According to DFT-r2SCAN, a Ga atom (bonded to 4 O; 3.52 Å from the defect) at an O vacancy (charge 0; the missing O was bonded to 2 In, 1 Ga and 1 Zn; nearest metals Ga at 1.8 Å, In at 2.1 Å, In at 2.1 Å, Zn at 2.5 Å and Ga at 3.5 Å) in amorphous indium gallium zinc oxide with an atomic ratio of In:Ga:Zn = 5:1:3 (remark: not checked against measurements; a learned potential made the glass; with the core hole its sign may differ) has a Ga 1s binding energy shift without final-state effects, relative to the Ga average in the defect-free film of 0.06 eV and a Ga 1s binding energy shift in the initial-state approximation, relative to the same atom without the defect of -0.25 eV. According to r²SCAN molecular dynamics, one impact of a neutral 25 eV Ar atom on a-Si3N4 with F and NH after structural rearrangement (target at 0 K, bombarded at normal incidence, line of incidence 0.33 Å from H (1.0 Å below the surface) and 0.78 Å from N (1.8 Å below), depth zero at the highest host atom, negative on the vacuum side) (remark: one trajectory, not a mean; a learned potential made the glass) has a projectile–nearest-atom separation at 37.5 fs of 2.33 angstrom, a projectile–nearest-atom separation at 49.7 fs of 2.66 angstrom, a projectile–nearest-atom separation at 82 fs of 2.34 angstrom, a projectile–nearest-atom separation at 161.3 fs of 2.21 angstrom, a projectile–nearest-atom separation at 227.8 fs of 2.73 angstrom and a projectile–nearest-atom separation at 271.7 fs of 3.60 angstrom. According to RPBE//rev-vdW-DF2, the reaction MoOCl4* → MoCl4* + O* on Si-terminated tetragonal MoSi2(112) (remark: the surface itself rearranges; an earlier saddle may be higher; it probably has a faster way to split; only an estimate, as no saddle converged; further bonds break past the saddle) has an activation energy from the adsorbed reactant of 0.64 eV and an ETS − E(gas-phase reactant) of -0.91 eV. According to rev-vdW-DF2, the band of the O-H stretch of hydrogen-bonded OH bonded to Si (one mode per cell) at the reacting site after the step Hf-O-H* + SiH3(NiPr2) → Hf-O-SiH3* + HNiPr2 (earlier: HfCl4 binds at O-H and loses Cl as HCl, then H2O replaces the grafted group's Cl with OH, releasing HCl (three times)) on hydroxylated α-cristobalite SiO2(101) (single silanols, 4.9 OH/nm²) (cell covering 1.6 square nanometres) (remark: such values missed their lab check in r2SCAN+rVV10; the product may have lower forms) has a harmonic vibrational wavenumber ν̃ of 3268 cm^-1. According to HSE06 on r²SCAN geometries, an O atom (bonded to 1 In, 1 Ga and 2 Zn at 1.87 to 2.36 Å) in amorphous In-Ga-Zn oxide (In:Ga:Zn = 1:2:1) (defect-free, quenched sample 2) (remark: such values missed their lab check; a learned potential made the glass) has a C_Q (e²qQ/h) of ¹⁷O of -2.60 MHz. According to optB88-vdW//rev-vdW-DF2, the reaction Rh(Cp)* → Rh* + (Cp)* on Al/Rh-terminated RhAl(110) (remark: the same calculation in rev-vdW-DF2 missed its lab check; a much lower path may exist; DFT didn't follow the whole path) has an activation energy from the adsorbed reactant of 1.84 eV. At the rev-vdW-DF2 level, Ru(0001) with adsorbed cyclo-C(CHCH)CHCHCHCHCH shows a nearest-neighbour C_ads–Ru_surf distance of 2.06 angstrom and a maximum C-C bond length within the adsorbate of 1.46 angstrom. At the B2GP-PLYP-D3(BJ)//ωB97X-D3(BJ) level, gaseous ZnMe(NEtMe) (name: (ethylmethylamido)(methyl)zinc) (remark: not checked against measurements; the ion is at best metastable) shows an adiabatic electron affinity Eea of -0.39 eV and a vertical detachment energy of the anion of 0.58 eV.